DFT results

compound	symmetry	case	functional	remark	result	observed
rhombohedral NiSnSb<sub>2</sub>	R3m, no. 160	Fe-for-Ni substitution (FeNi), 1 out of 7	DFT-LDA	-	lattice parameter a 4.134 Å; unit-cell parameter c 21.45 Å; average bond length at the dopant site (4 nearest neighbors) 2.428 Å; ΔV/V (per-atom volumes) -1.797 %	-
rhombohedral magnesium metasilicate (MgSiO<sub>3</sub>)	R3c, no. 161	neutral Si vacancy (VSi), 40-atom supercell	r2SCAN meta-GGA	-	mean radial displacement of the defect's first coordination shell (positive outward) 0.206 Å; maximum host-atom displacement 0.284 Å	-
monoclinic WIrO<sub>4</sub>(001) surface	P2<sub>1</sub>/c, no. 14	thickness t = 10.4 Å	r2SCAN meta-GGA	-	specific surface energy 1.0 J/m^2	-
monoclinic WMoSi<sub>4</sub>	C2/m, no. 12	-	DFT (PBEsol)	-	formation energy -0.5 eV per atom	-
Ge4SSeTe2	Pm	sheet, 2-layer slab	rev-vdW-DF2	doubtful	E<sub>vac</sub> − E<sub>VBM</sub> 4.8 eV	-
hexagonal CoCu(11-20) surface	P-6m2, no. 187	thickness t = 9.9 Å	DFT (PBEsol)	-	specific surface energy 2.3 J/m^2	-
orthorhombic TiMo(010) surface	Cmmm, no. 65	thickness t = 9.2 Å	DFT-LDA	-	computed bandgap energy 0.0 eV	-
monoclinic GaAlAs<sub>2</sub>	Cm, no. 8	-	r2SCAN meta-GGA	-	formation energy -0.5 eV per atom	-
tetragonal TaRuCo<sub>2</sub>	P4/mmm, no. 123	-	r2SCAN meta-GGA	-	lattice parameter a 3.709 Å; unit-cell parameter c 3.696 Å	-
B1 chromium mononitride(110) surface	-	thickness t = 7.2 Å	DFT (PBEsol)	not the ground state; doubtful	magnetic moment 0.3 μB/atom	-
tetragonal LaScNb<sub>2</sub>O<sub>8</sub>	I-4, no. 82	-	DFT (PBEsol)	-	mean atomic volume 12 Å³ per atom	-
t-tellurium(0001) surface	-	thickness t = 6.0 Å	WC	-	conduction band minimum below the vacuum level 4.9 eV	Te (P3121): electron affinity = 4.44 eV (298 K)
trigonal Ga<sub>4</sub>Te<sub>2</sub>SeS	P3m1, no. 156	Cl-for-S substitution (ClS), 1 out of 4	DFT-LDA	doubtful: it includes the strain energy of another functional's geometry	substitution energy 0.5 eV	-
orthorhombic copper silver sulfide (AgCuS)	Cmcm, no. 63	(100) surface plane, thickness t = 7.8 Å	DFT (PBE)	-	E<sub>vac</sub> − E<sub>VBM</sub> 5.5 eV	-
rhombohedral ZnCdGeSiO<sub>6</sub>	R3, no. 146	Cu-for-Cd substitution (CuCd), 1 out of 4	DFT (PBEsol)	-	net magnetic moment of the simulation cell (spin only) 0.998 μB; highest spin moment of any atom 0.606 μB	-
In3Al2As5	R3m	neutral Al vacancy (site 2 of 2), 40-atom cell, from the pure elements	r²SCAN+rVV10	-	defect formation energy 3.9 eV	-